Calculated properties

a-Si3N4 surface model with 4.3 NH2 sites and 4.3 NH sites per nm², etch step (*N)2(*NH)Si(NH2) + HF(g) → (*N)2(*NH)SiF + NH3(g) (HF replacing NH2, with a neighbouring group of the surface as the proton's relay), at the Si atom initially coordinated to four N atoms at 1.71, 1.71, 1.81 and 1.85 Å, breaking the 1.71 Å bond, 1.16 nm² supercell by RPBE//r²SCAN+rVV10 (remark: r2SCAN+rVV10 missed its lab check on barriers; its edge-sharing tetrahedra may be unusually reactive; one patch of a glass that a learned potential made; one site of one small amorphous model; other bonds change too; the surface is metastable, as it has a lower form) => Ea,rev (from adsorbed products) 1.73 eV
near-interface Si dangling-bond defect (three C neighbors) in the polar-face SiO2/4H-SiC stack after substitution of As for the undercoordinated atom, 0.8 Å into the 4H-SiC from its (0001) silicon-face interface with SiO2 (interface 1) by HSE (remark: one site in one model) => total spin magnetisation in charge state 0 0.00 Bohr magnetons, distance from the As atom to its nearest bonded neighbor, C, in the 0 charge state 2.003 Å, intrinsic atomic orbital (IAO) partial charge of As in charge state 0 0.58 e
amorphous indium gallium zinc oxide with an atomic ratio of In:Ga:Zn = 1:4:1, O atom (neighbours Ga at 1.83 Å (which has 5 O), Ga at 1.86 Å (4 O), Zn at 2.06 Å (5 O)), pristine, quenched model 1, 1 eV broadening, energies calibrated against the measured ZnO peak by LAK with a full core hole on r²SCAN geometries (remark: such values missed their lab check; a learned potential made the glass) => O K-edge absorption onset at a cross section of 0.25 Mb 532.41 eV, spectral centroid Ec of the oxygen K-edge absorption in the range 528 to 548 eV 538.69 eV, position of the 1st of 2 absorption peaks at the O K edge 534.4 eV, hν at the 2nd of 2 O K-edge absorption maxima 539.9 eV
amorphous InGaZnO4, O atom (bonded to 1 In, 1 Ga and 2 Zn; 3.43 Å from the defect) at an O vacancy holding one H (charge -1; as H on metal; the missing O was bonded to 2 In and 1 Zn; nearest metals In at 1.8 Å, In at 1.9 Å, Zn at 2.2 Å, Ga at 2.8 Å and Ga at 3.0 Å) by HSE06 on r²SCAN geometries (remark: such values missed their lab check; a learned potential made the glass; the structure isn't a minimum in HSE06; it may ionize in a larger cell; metals trap two of the electrons, and in HSE06 such forms are almost never as stable as charge +1) => C_Q (e²qQ/h) of ¹⁷O -2.03 MHz